Task: estimate the HSE result for Sc on Hf's site next to a vacancy of O in monoclinic HfO2 (space group P21/c) (on the O site with 3 Hf neighbours at a mean 2.08 Å, net spin 1 μB at charge +2 and 0 μB at charge +1).
Answer: ΔQ in the one-dimensional configuration coordinate diagram (+2/+1) 3.13 amu^½ Å and largest atom displacement on changing charge state, +2/+1 0.25 Å